Calculated properties

At the r²SCAN+rVV10 on rescaled r²SCAN geometries level, interstitial C in TaN [P-62m] (C takes a site of N and pushes that atom out, under 1 bar each of CH4 and H2, if no compound forms) (remark: not checked against measurements; the lowest interstitial has a host atom off its site, which may take a high barrier to reach; in the undisturbed crystal it would dissolve less, bind to vacancies much more strongly and perhaps move faster) shows a log10 of the solubility in C atoms per host atom (100 °C) of -32.7, a log10 of the solubility in C atoms per host atom (400 °C) of -15.6 and a log10 of the solubility in C atoms per host atom (800 °C) of -7.5. According to PBEsol on rescaled r²SCAN geometries, an interstitial C atom in hexagonal Re [P6_3/mmc] (CH4/H2 atmosphere at 1 bar per gas, in the absence of compound formation) (remark: the same calculation in r2SCAN missed its lab check on heats of solution) has a log10 of the solubility in C atoms per host atom (100 °C) of -10.0 and a log10 of the solubility in C atoms per host atom (400 °C) of -3.3.